DFT results

crystal & symmetry & experimental value & method & result \\
\hline
pyrite-type platinum diphosphide & Pa-3 & density 9.01 g/cm³ (298 K) & r2SCAN meta-GGA & density 9.10 g/cm³; energy above competing phases -352 meV/atom; cohesive energy 4.94 eV/atom \\
Sr$_2$Pr$_2$As$_3$Br & R-3m & - & r2SCAN+rVV10 & density 5.27 g/cm³; energy above competing phases 18 meV/atom \\
BeTi(BO$_3$)$_2$ & R-3 & - & r2SCAN meta-GGA & density 3.62 g/cm³; energy above competing phases 202 meV/atom; cohesive energy 6.48 eV/atom \\
Zr$_2$Nb$_2$C$_3$O & R-3m & - & r2SCAN meta-GGA & density 7.32 g/cm³; energy above competing phases 104 meV/atom; cohesive energy 7.52 eV/atom; states at Fermi level 0.27 per eV per atom \\
ZrMo$_6$S$_8$ & P-1 & - & r2SCAN meta-GGA & density 5.52 g/cm³; energy above competing phases -20 meV/atom; cohesive energy 5.17 eV/atom \\
Mo$_3$AlC$_3$ & Pm-3m & - & r2SCAN meta-GGA & density 7.56 g/cm³; cohesive energy 6.06 eV/atom; states at Fermi level 0.437 per eV per atom \\
CsCuAuNbTe$_4$ & Pna2$_1$ & - & r2SCAN+rVV10 & density 6.33 g/cm³; energy above competing phases -3 meV/atom; cohesive energy 3.76 eV/atom \\
Y3CuSnS7 & P63 & density 4.468 g/cm³ (hexagonal, calculated from X-ray cell) & r2SCAN meta-GGA & density 4.35 g/cm³; energy above competing phases 17 meV/atom; cohesive energy 5.00 eV/atom \\